Simulation summary

hydroxylated (0001) surface of α-Al2O3 with a bridging OH density of 15.3 nm⁻², surface O atom (bonded to 2 Al, and to N of the adsorbate; accepting an H bond from O; 0.1 Å below the adsorbate-free surface's top heavy atom) beside reacted NH (turned into NH2 (with H from the slab, on O)), surface coverage 0.73 nm⁻² | HSE06 ΔSCF on r²SCAN+rVV10 geometries (remark: other products may be lower) | O 1s core ionization energy (relative to the vacuum level of the surface with no adsorbate, calibrated using one experimental peak) 536.09 eV | ΔBE(O 1s) vs. the substrate peak 1.93 eV